DFT results

| crystal | space group | functional | result |
|---|---|---|---|
| MnCoPdAu6 | Cm | HSE | volume 16.6 Å³/atom |
| ordered Hf0.5Zr1.5VN3 | P-1 | HSE | density of states within about 0.4 eV of the Fermi level 0.332 states/eV per atom |